First-principles data

Task: estimate the r²SCAN+rVV10 result for the TaTe$_{2}$ bilayer (remark: this method failed a lab check: work of separation).
Answer: work of separation 0.451 J/m^2

Task: estimate the r²SCAN+rVV10 result for hexagonal Hf(10$\bar{1}$0) on top of fcc Cu(111), lattice match 3.
Answer: work of separation 3.73 J/m^2, d$_{min}$ (film–substrate) 2.49 Å and Φ(film) − Φ(substrate) -0.937 eV

Q: What does r²SCAN+rVV10 give for the TiN(001)/LiYF$_{4}$(112) (scheelite structure) interface (remark: this method failed a lab check: a work of adhesion's change between two substrates)?
A: The work of separation is 0.640 J/m^2, the work of adhesion W$_{ad}$ (at most 2γ_metal) is 0.643 J/m^2 and the wetting angle is 130 degrees.

Q: What does r²SCAN+rVV10 give for tetragonal CuAl$_{2}$(101) on top of cubic Ge(100) (remark: this method failed a lab check: work of separation)?
A: The work of separation is 1.63 J/m^2.